* rhombohedral strontium scandium bismuth oxide Sr2ScBiO6 (space group R-3, rhombohedral), (11-20) facet, 5.8 Å film: r2SCAN surface formation energy 1.1 J/m2
* SnGe4Si (space group I-4m2), (100) surface, 8.2 Å film, hydrogen-capped: PBEsol E_surf with the bulk solid and H2 molecules as reference states 0.332 J/m2
* ilmenite TiNiO$_{3}$, K incorporated on the Ti sublattice, 1 out of 8: r²SCAN-L (remark: not the ground state) net μ_spin per cell 13 Bohr magnetons, largest local magnetic moment (spin contribution) 1.579 Bohr magnetons
* orthorhombic KAuO2 (potassium aurate) (space group Cmcm, orthorhombic), (100) facet, 10.8 Å film: HSE06 avg. NN distance r_NN 2.150 Å, slab thickness d between the centres of the outermost atoms 8.643 Å, shortest interatomic distance d_min 1.987 Å